DFT results

HSE06 predicts that Sr₄MgZnSb₃As (space group Cm, No. 8) has a mixing energy relative to Sr₄MgZnSb₄ and Sr₄MgZnAs₄ in the Cm structure of -0.848 meV atom⁻¹.